First-principles data

- Cs4TeSe (P4/mmm): r²SCAN+rVV10 vibrational Helmholtz energy A_vib at 50 K 8 meV atom⁻¹, vibrational Helmholtz energy A_vib at 100 K -5 meV atom⁻¹, vibrational Helmholtz energy A_vib at 200 K -48 meV atom⁻¹, vibrational Helmholtz energy A_vib at 298 K -103 meV atom⁻¹, vibrational Helmholtz energy A_vib at 600 K -316 meV atom⁻¹, vibrational Helmholtz energy A_vib at 1000 K -659 meV atom⁻¹